First-principles data

sulvanite-type copper vanadium telluride / QSGW / smallest direct gap from quasiparticle self-consistent GW: 1.25 eV
chalcopyrite BeGeN2 / r2SCAN+U / density: 4.95 g cm⁻³ / ΔE vs. competing phases: -158 meV atom⁻¹
HfTa3Si2 in Fmm2, (111) surface / r2SCAN / surface formation energy: 2.6 J/m^2
Co2YGe2 in I4/mmm, no. 139, (116) slab / r2SCAN / work function Φ: 4.1 eV
Cd2SrO3 in Immm, no. 71 / r2SCAN / net magnetic moment μ: 0.0 μB per atom
Rb2GeS3 in C2/m, no. 12, temperature: 600, bands: hse06, carriers: holes, doping: 19 / perturbation theory (r2SCAN) / high-frequency dielectric constant used as input to AMSET: 3.4
MgTeO4 in P2/c, no. 13 / r2SCAN / a-axis lattice thermal conductivity at 300 K (r2SCAN, phonon BTE): 11.57 W/(m K) / r2SCAN lattice thermal conductivity κ_L in the b direction at 300 K from the phonon Boltzmann equation: 10.31 W/(m K) / lattice contribution to the c-axis thermal conductivity at 300 K from Boltzmann transport theory at the r2SCAN level: 15.72 W/(m K) / mean free path above which phonons carry half of the heat at 300 K (Boltzmann transport, r²SCAN): 58.8 nm / directionally averaged lattice thermal conductivity κ_l at 300 K for a monoisotopic composition (Peierls–Boltzmann equation, r2SCAN): 12.91 W/(m K) / four-phonon scattering fraction for heat-carrying modes at 300 K from the Boltzmann transport equation with r2SCAN: 3.0 %
Sc2OSe2 in Pnma, no. 62 / r2SCAN / bulk modulus B: 80 GPa
CaZnAl3 in I4mm / phonons alone in PBEsol, at 300 K / electron mean free path λ (300 K): 22.2 nm
antiperovskite lithium oxybromide in Pm-3m, no. 221 / HSE06 / theoretical minimum direct band gap: 5.88 eV / theoretical band gap including spin-orbit coupling: 5.85 eV
Ba4P2O in Cmce, no. 64 / r2SCAN+rVV10 / density: 4.73 g cm⁻³ / ΔE vs. competing phases: -14 meV atom⁻¹ / cohesion energy: 4.41 eV/atom
In4Zr3Li in P4/mmm, no. 123 / r2SCAN+rVV10 / modulus of rigidity: 51 GPa / Young's modulus E: 127 GPa
In4Rh2Sc5 in Pbam, no. 55 / r2SCAN, with independent particles / imaginary refractive index k of the film at 365 nm: 2.46 / 365 nm refractive index (RI) of the film: 2.38
thallium(I) arsenate in P63, no. 173, gap: G0W0, wavelength: 365, pitch: 164, height: 292 / r2SCAN with the gap of G0W0 from r2SCAN, with independent particles / 365 nm refractive index (RI) of the film: 2.19 / imaginary refractive index k of the film at 365 nm: 0.00
eta-Hf3N2 in R-3m / linear response in r2SCAN / λ_e-ph: 0.32
ullmannite-type IrBiSe, start: r²SCAN / G0W0 from r2SCAN / smallest vertical quasi-particle gap at the G₀W₀ level with an r²SCAN reference: 1.49 eV / G₀W₀/r²SCAN gap difference E_g(direct) − E_g(fundamental): 0.36 eV